Calculated properties

Task: estimate the r2SCAN result for Sr2MnN3 (No. 64).
Answer: electron occupation of the 3d subshell per manganese atom 5.1, Mn 3d-band center vs. VBM (occupied states) -4.00 eV, electron occupation of the 2p subshell per nitrogen atom 4.4 and N 2p-band center vs. VBM (occupied states) -3.23 eV

Q: What does r2SCAN give for Au8GaSi2 (No. 12)?
A: The average Bader volume of Au is 20.0 Å^3, the average Bader volume of Ga is 12.6 Å^3 and the average Bader volume of Si is 11.8 Å^3.